- MgAg7Zn4 (space group P-1): r2SCAN meta-GGA main component V_zz of the EFG tensor at Mg 0.43 ×10²¹ V/m², quadrupole asymmetry parameter for magnesium 0.56, size of the Mg NMR quadrupolar coupling C_Q 2.07 MHz, frequency of the uppermost Mg NQR line 0.587 MHz
- RbInSn2Cl6 (space group C2/c): r²SCAN+rVV10 main component V_zz of the EFG tensor at Rb 2.45 ×10²¹ V/m², quadrupole asymmetry parameter for rubidium 0.67, size of the Rb NMR quadrupolar coupling C_Q 7.91 MHz, frequency of the uppermost Rb NQR line 4.24 MHz, main component V_zz of the EFG tensor at In 4.18 ×10²¹ V/m², quadrupole asymmetry parameter for indium 0.37
- KLi3PbO4 (space group P-1): r2SCAN meta-GGA main component V_zz of the EFG tensor at K 1.70 ×10²¹ V/m², quadrupole asymmetry parameter for potassium 0.24, size of the K NMR quadrupolar coupling C_Q 2.48 MHz, frequency of the uppermost K NQR line 1.25 MHz, main component V_zz of the EFG tensor at Pb -18.5 ×10²¹ V/m², quadrupole asymmetry parameter for lead 0.71
- rhombohedral BaCo(AsO4)2 (space group R-3): r²SCAN+U main component V_zz of the EFG tensor at Ba 14.4 ×10²¹ V/m², quadrupole asymmetry parameter for barium 0.00, size of the Ba NMR quadrupolar coupling C_Q 82.4 MHz, frequency of the uppermost Ba NQR line 41.2 MHz, main component V_zz of the EFG tensor at Co 13.2 ×10²¹ V/m², quadrupole asymmetry parameter for cobalt 0.01